With HSE06, we obtain for triclinic CuCdCl4·4H2O (space group P-1, No. 2) a computed smallest valence-to-conduction band separation at the same k-point of 3.65 eV.